Computed values

1. Pd$_{12}$Al$_3$Cd in Im$\bar{3}$m, No. 229: PBEsol ΔH$_f$ -0.52 eV per atom
2. Rb2AcOsO6 in Fm-3m: rMS-RPBEl (remark: doubtful: it includes the strain energy of another functional's geometry) ΔH$_f$ -1.64 eV per atom